{"compound": "Sc4SbS2", "space_group": "#63", "method": "r2SCAN meta-GGA", "width of the photon-energy interval showing hyperbolic behaviour [eV]": 0.00, "CIELAB chroma C*ab": 12, "lightness L*": 72, "CIELAB a*": 0.00, "b* color value (+ yellow, − blue)": 12, "smallest eigenvalue of the plasma frequency tensor [eV]": 1.79}
{"compound": "Ti3Mg6C2O7", "space_group": "#164", "method": "r2SCAN meta-GGA", "width of the photon-energy interval showing hyperbolic behaviour [eV]": 0.70, "CIELAB chroma C*ab": 7, "lightness L*": 44, "CIELAB a*": 1, "b* color value (+ yellow, − blue)": 7, "smallest eigenvalue of the plasma frequency tensor [eV]": 0.00}